First-principles data

amorphous gallium zinc oxide with an atomic Ga:Zn ratio of 1:2, O atom (bonded to 2 Ga and 1 Zn; 3.16 Å from the defect) at an O vacancy holding one H (charge +1; as H on metal; the missing O was bonded to 1 Ga and 3 Zn; nearest metals Ga at 1.8 Å, Zn at 2.0 Å, Zn at 2.3 Å, Zn at 3.1 Å and Ga at 3.4 Å) by r2SCAN meta-GGA (remark: not checked against measurements; a learned potential made the glass; includes a lasting rearrangement of the glass; without the cell's charged background, about 0.2 eV higher per unit of positive charge; with the core hole its sign may differ) → initial-state O 1s binding-energy shift (relative to its element's mean in the defect-free film) 0.23 eV, initial-state O 1s binding-energy shift (relative to the same atom without the defect) 0.25 eV
non-crystalline Ga2O3, O atom (bonded to 3 Ga; 2.64 Å from the defect) at interstitial H (charge -1; as H on metal; nearest metals Ga at 1.6 Å, Ga at 2.0 Å, Ga at 3.1 Å, Ga at 3.6 Å and Ga at 3.6 Å) by r2SCAN meta-GGA (remark: not checked against measurements; a learned potential made the glass; usually not the lowest form at this charge; without the cell's charged background, about 0.2 eV higher per unit of positive charge; with the core hole its sign may differ) → initial-state O 1s binding-energy shift (relative to its element's mean in the defect-free film) -0.66 eV, initial-state O 1s binding-energy shift (relative to the same atom without the defect) -0.12 eV
a-In–Ga–Zn–O with cation ratio In:Ga:Zn = 2:3:1, O atom (bonded to 1 In and 2 Ga; 3.12 Å from the defect) at interstitial H (charge +1; as a hydroxyl; nearest metals Ga at 2.4 Å, Ga at 2.7 Å, Ga at 2.7 Å, Ga at 3.4 Å and In at 3.5 Å) by r2SCAN meta-GGA (remark: not checked against measurements; a learned potential made the glass; without the cell's charged background, about 0.2 eV higher per unit of positive charge; with the core hole its sign may differ) → initial-state O 1s binding-energy shift (relative to its element's mean in the defect-free film) -0.62 eV, initial-state O 1s binding-energy shift (relative to the same atom without the defect) -0.01 eV
non-crystalline In2O3, O atom (bonded to 3 In; 3.30 Å from the defect) at an O vacancy with one H 3.3 Å away (charge -1; as H on metal; the missing O was bonded to 3 In; the metals nearest to the vacant site are In at 1.4 Å, In at 1.9 Å, In at 2.3 Å, In at 3.1 Å and In at 3.8 Å) by r2SCAN meta-GGA (remark: not checked against measurements; a learned potential made the glass; metals trap two of the electrons, and in HSE06 such forms are almost never as stable as charge +1; without the cell's charged background, about 0.2 eV higher per unit of positive charge; with the core hole its sign may differ) → initial-state O 1s binding-energy shift (relative to its element's mean in the defect-free film) -0.49 eV, initial-state O 1s binding-energy shift (relative to the same atom without the defect) -0.09 eV
amorphous gallium zinc oxide with an atomic Ga:Zn ratio of 5:1, O atom (neighbours Ga at 1.80 Å (which has 4 O), Ga at 1.83 Å (4 O); 2.47 Å from the defect) at interstitial H (charge -1; as H on metal; nearest metals Ga at 1.6 Å, Ga at 1.6 Å, Ga at 2.9 Å, Ga at 3.0 Å and Ga at 3.3 Å) by r2SCAN meta-GGA (remark: not checked against measurements; a learned potential made the glass; usually not the lowest form at this charge; without the cell's charged background, about 0.2 eV higher per unit of positive charge; with the core hole its sign may differ) → initial-state O 1s binding-energy shift (relative to its element's mean in the defect-free film) -1.28 eV, initial-state O 1s binding-energy shift (relative to the same atom without the defect) -0.93 eV
amorphous In-Ga oxide (In:Ga = 2:1), O atom (bonded to 3 In and 1 Ga; 3.32 Å from the defect) at interstitial H (charge -1; as H on metal; nearest metals Ga at 1.8 Å, In at 1.9 Å, Ga at 2.5 Å, Ga at 2.9 Å and Ga at 3.1 Å) by r2SCAN meta-GGA (remark: not checked against measurements; a learned potential made the glass; usually not the lowest form at this charge; without the cell's charged background, about 0.2 eV higher per unit of positive charge; with the core hole its sign may differ) → initial-state O 1s binding-energy shift (relative to its element's mean in the defect-free film) 0.33 eV, initial-state O 1s binding-energy shift (relative to the same atom without the defect) 0.03 eV
a-In–Ga–Zn–O with cation ratio In:Ga:Zn = 3:1:1, O atom (bonded to 2 In, 1 Ga and 1 Zn; to 2 In and 1 Ga without the defect; 3.36 Å from the defect) at an O vacancy (charge +2; the missing O was bonded to 3 In; nearest metals In at 2.4 Å, In at 2.5 Å, In at 3.0 Å, Zn at 3.1 Å and In at 3.2 Å) by r2SCAN meta-GGA (remark: not checked against measurements; a learned potential made the glass; without the cell's charged background, about 0.2 eV higher per unit of positive charge; with the core hole its sign may differ) → initial-state O 1s binding-energy shift (relative to its element's mean in the defect-free film) 0.11 eV, initial-state O 1s binding-energy shift (relative to the same atom without the defect) 0.13 eV
a-InGaZnO4 obtained at a quenching rate of 270 K ps⁻¹, O atom (bonded to 2 In and 2 Zn; 3.38 Å from the defect) at an O vacancy holding one H (charge -1; as H on metal; the missing O was bonded to 1 In, 1 Ga and 2 Zn; nearest metals Ga at 1.7 Å, Zn at 1.9 Å, In at 2.1 Å, Zn at 2.2 Å and Zn at 3.4 Å) by r2SCAN meta-GGA (remark: not checked against measurements; a learned potential made the glass; metals trap two of the electrons, and in HSE06 such forms are almost never as stable as charge +1; without the cell's charged background, about 0.2 eV higher per unit of positive charge; with the core hole its sign may differ) → initial-state O 1s binding-energy shift (relative to its element's mean in the defect-free film) -0.51 eV, initial-state O 1s binding-energy shift (relative to the same atom without the defect) -0.05 eV
amorphous gallium zinc oxide with an atomic Ga:Zn ratio of 2:1, O atom (bonded to 1 Ga and 2 Zn; to 2 Ga and 2 Zn without the defect; 2.35 Å from the defect) at an O vacancy (charge +2; the missing O was bonded to 2 Ga and 2 Zn; nearest metals Ga at 2.1 Å, Zn at 2.2 Å, Ga at 2.4 Å, Ga at 3.5 Å and Zn at 3.5 Å) by r2SCAN meta-GGA (remark: not checked against measurements; a learned potential made the glass; includes a lasting rearrangement of the glass; without the cell's charged background, about 0.2 eV higher per unit of positive charge; with the core hole its sign may differ) → initial-state O 1s binding-energy shift (relative to its element's mean in the defect-free film) -0.10 eV, initial-state O 1s binding-energy shift (relative to the same atom without the defect) -0.16 eV
amorphous indium zinc oxide with an atomic In:Zn ratio of 5:1, O atom (bonded to 4 In; 3.87 Å from the defect) at interstitial H (charge +1; as a hydroxyl; nearest metals In at 2.7 Å, Zn at 2.7 Å, In at 2.8 Å, In at 2.9 Å and In at 3.2 Å) by r2SCAN meta-GGA (remark: not checked against measurements; a learned potential made the glass; includes a lasting rearrangement of the glass; without the cell's charged background, about 0.2 eV higher per unit of positive charge; with the core hole its sign may differ) → initial-state O 1s binding-energy shift (relative to its element's mean in the defect-free film) 0.37 eV, initial-state O 1s binding-energy shift (relative to the same atom without the defect) -0.09 eV
amorphous indium zinc oxide with an atomic In:Zn ratio of 1:1, O atom (bonded to 3 In; 2.84 Å from the defect) at an O vacancy holding two H (charge 0; as two H on metals; the missing O was bonded to 3 In and 1 Zn; nearest metals Zn at 1.9 Å, In at 2.1 Å, In at 2.2 Å, In at 2.8 Å and In at 3.0 Å) by r2SCAN meta-GGA (remark: not checked against measurements; a learned potential made the glass; with the core hole its sign may differ) → initial-state O 1s binding-energy shift (relative to its element's mean in the defect-free film) -0.13 eV, initial-state O 1s binding-energy shift (relative to the same atom without the defect) 0.11 eV
a-In–Ga–Zn–O with cation ratio In:Ga:Zn = 3:2:1, O atom (bonded to 2 In, 1 Ga and 1 Zn; 3.63 Å from the defect) at an O vacancy (charge 0; the missing O was bonded to 1 In, 2 Ga and 1 Zn; nearest metals Ga at 1.8 Å, In at 1.8 Å, Zn at 2.5 Å, Ga at 2.5 Å and Ga at 3.5 Å) by r2SCAN meta-GGA (remark: not checked against measurements; a learned potential made the glass; with the core hole its sign may differ) → initial-state O 1s binding-energy shift (relative to its element's mean in the defect-free film) 0.45 eV, initial-state O 1s binding-energy shift (relative to the same atom without the defect) 0.22 eV
amorphous gallium zinc oxide with an atomic Ga:Zn ratio of 1:5, O atom (bonded to 4 Zn; 3.10 Å from the defect) at interstitial H (charge +1; as a hydroxyl; nearest metals Zn at 2.4 Å, Zn at 2.5 Å, Zn at 2.6 Å, Zn at 2.6 Å and Ga at 2.8 Å) by r2SCAN meta-GGA (remark: not checked against measurements; a learned potential made the glass; without the cell's charged background, about 0.2 eV higher per unit of positive charge; with the core hole its sign may differ) → initial-state O 1s binding-energy shift (relative to its element's mean in the defect-free film) 0.26 eV, initial-state O 1s binding-energy shift (relative to the same atom without the defect) 0.38 eV
amorphous gallium zinc oxide with an atomic Ga:Zn ratio of 1:1, O atom (of a hydroxyl; neighbours Zn at 2.00 Å (which has 5 O), Zn at 2.03 Å (4 O), Zn at 2.04 Å (3 O); H at 0.996 Å; 1.0 Å from the defect) at interstitial H (charge -1; as a hydroxyl; nearest metals Zn at 2.2 Å, Ga at 2.5 Å, Zn at 2.5 Å, Zn at 2.7 Å and Ga at 3.0 Å) by r2SCAN meta-GGA (remark: not checked against measurements; a learned potential made the glass; metals trap two of the electrons; without the cell's charged background, about 0.2 eV higher per unit of positive charge; with the core hole its sign may differ) → initial-state O 1s binding-energy shift (relative to its element's mean in the defect-free film) -0.35 eV, initial-state O 1s binding-energy shift (relative to the same atom without the defect) 0.11 eV
amorphous In-Zn oxide (In:Zn = 1:2), O atom (bonded to 3 In and 2 Zn; 3.73 Å from the defect) at interstitial H (charge +1; as a hydroxyl; nearest metals Zn at 2.3 Å, In at 2.7 Å, Zn at 2.8 Å, In at 2.9 Å and Zn at 3.0 Å) by r2SCAN meta-GGA (remark: not checked against measurements; a learned potential made the glass; includes a lasting rearrangement of the glass; without the cell's charged background, about 0.2 eV higher per unit of positive charge; with the core hole its sign may differ) → initial-state O 1s binding-energy shift (relative to its element's mean in the defect-free film) -0.14 eV, initial-state O 1s binding-energy shift (relative to the same atom without the defect) -0.05 eV
amorphous indium gallium oxide with an atomic In:Ga ratio of 1:1, O atom (bonded to 3 In and 1 Ga; 3.21 Å from the defect) at an O vacancy holding one H (charge -1; as H on metal; the missing O was bonded to 4 In; nearest metals In at 2.0 Å, In at 2.1 Å, In at 2.3 Å, In at 2.4 Å and In at 3.8 Å) by r2SCAN meta-GGA (remark: not checked against measurements; a learned potential made the glass; it may ionize in a larger cell; metals trap two of the electrons, and in HSE06 such forms are almost never as stable as charge +1; without the cell's charged background, about 0.2 eV higher per unit of positive charge; with the core hole its sign may differ) → initial-state O 1s binding-energy shift (relative to its element's mean in the defect-free film) -0.13 eV, initial-state O 1s binding-energy shift (relative to the same atom without the defect) 0.03 eV
amorphous In-Ga oxide (In:Ga = 3:1), O atom (bonded to 1 In and 2 Ga; 2.67 Å from the defect) at an O vacancy holding one H (charge +1; as H on metal; the missing O was bonded to 3 In and 1 Ga; nearest metals In at 2.0 Å, In at 2.1 Å, Ga at 2.1 Å, In at 2.7 Å and Ga at 3.7 Å) by r2SCAN meta-GGA (remark: not checked against measurements; a learned potential made the glass; without the cell's charged background, about 0.2 eV higher per unit of positive charge; with the core hole its sign may differ) → initial-state O 1s binding-energy shift (relative to its element's mean in the defect-free film) -0.18 eV, initial-state O 1s binding-energy shift (relative to the same atom without the defect) 0.37 eV
a-In–Ga–Zn–O with cation ratio In:Ga:Zn = 10:1:1, O atom (bonded to 2 In and 1 Ga; to 3 In and 1 Ga without the defect; 3.21 Å from the defect) at an O vacancy holding two H (charge +2; as one H on metal and a hydroxyl; the missing O was bonded to 2 Ga and 1 Zn; nearest metals Ga at 1.8 Å, Zn at 1.9 Å, Ga at 2.8 Å, Ga at 3.2 Å and In at 3.5 Å) by r2SCAN meta-GGA (remark: not checked against measurements; a learned potential made the glass; without the cell's charged background, about 0.2 eV higher per unit of positive charge; with the core hole its sign may differ) → initial-state O 1s binding-energy shift (relative to its element's mean in the defect-free film) -0.47 eV, initial-state O 1s binding-energy shift (relative to the same atom without the defect) -0.28 eV
a-In–Ga–Zn–O with cation ratio In:Ga:Zn = 3:1:2, O atom (bonded to 2 Ga and 2 Zn; to 2 Ga and 1 Zn without the defect; 3.21 Å from the defect) at an O vacancy with one H 2.8 Å away (charge -1; as H on metal; the missing O was bonded to 2 In, 1 Ga and 1 Zn; the metals nearest to the vacant site are In at 1.5 Å, In at 2.1 Å, Zn at 2.2 Å, Ga at 2.2 Å and Ga at 3.4 Å) by r2SCAN meta-GGA (remark: not checked against measurements; a learned potential made the glass; metals trap two of the electrons, and in HSE06 such forms are almost never as stable as charge +1; without the cell's charged background, about 0.2 eV higher per unit of positive charge; with the core hole its sign may differ) → initial-state O 1s binding-energy shift (relative to its element's mean in the defect-free film) 0.23 eV, initial-state O 1s binding-energy shift (relative to the same atom without the defect) 0.08 eV
amorphous indium zinc oxide with an atomic In:Zn ratio of 2:1, O atom (bonded to 4 In; 3.41 Å from the defect) at an O vacancy with one H 4.4 Å away (charge -1; as H on metal; the missing O was bonded to 2 In and 2 Zn; the metals nearest to the vacant site are In at 1.8 Å, In at 2.0 Å, Zn at 2.2 Å, Zn at 3.2 Å and In at 3.5 Å) by r2SCAN meta-GGA (remark: not checked against measurements; a learned potential made the glass; the structure isn't a minimum in HSE06; it may ionize in a larger cell; metals trap two of the electrons, and in HSE06 such forms are almost never as stable as charge +1; without the cell's charged background, about 0.2 eV higher per unit of positive charge; with the core hole its sign may differ) → initial-state O 1s binding-energy shift (relative to its element's mean in the defect-free film) -0.06 eV, initial-state O 1s binding-energy shift (relative to the same atom without the defect) -0.03 eV